Computed values

According to r²SCAN+rVV10, Cd3 Cu8 Pd1 Se8 Sn4 Te8 (Imm2, No. 44) has a cell volume per atom of 26.4 Å3/atom.